Calculated properties

When Y2TaNbO8 (space group P2) (at 12 GPa) is calculated with GW (G0W0@PBE), the calculated lowest direct bandgap is 5.661 eV.

When fcc gold (pressure: 2 GPa) is calculated with DFT (PBE), the electronic density of states near the Fermi level (within about 0.2 eV) is 0.288 states/eV per atom, the Fermi velocity averaged over the Fermi surface is 13.37 10⁵ m/s, the free-carrier plasma energy averaged over all directions is 8.819 eV and the mean ρ0 × λ over crystal directions is 8.568 10⁻¹⁶ Ω m². Measurements on Au (Fm-3m) at ambient pressure find a plasma energy of 9 eV (approximate, Drude plasma energy).

We ran DFT (PBE) on IGZO (space group R3m, no. 160) (uniaxial strain ε = -0.75% along [1-100]) and found that its strain averaged over the two transverse directions is 0.258 %.

When NbPS2Sc (space group R3m, no. 160) is calculated with optB88-vdW, the average volume per atom is 19.6 Å3/atom.

When Co2FeNi3 (space group C2/m, no. 12) is calculated with EAM (force field), the average volume per atom is 11.1 Å3/atom.

When As4CaCr4Rb (space group P4/mmm, no. 123) is calculated with DFT (PBE), the maximum local spin moment is 2.420 μB.

When AgInOSe (space group Pmm2, no. 25) is calculated with PBE+D3(BJ), the electronic density of states near the Fermi level (within about 0.2 eV) is 0.226 states/eV per atom and the Fermi velocity averaged over the Fermi surface is 4.083 10⁵ m/s.

When ordered RbIn0.5Al0.5Se2 (space group I-42m, no. 121) is calculated with DFT-LDA, the average volume per atom is 27.0 Å3/atom.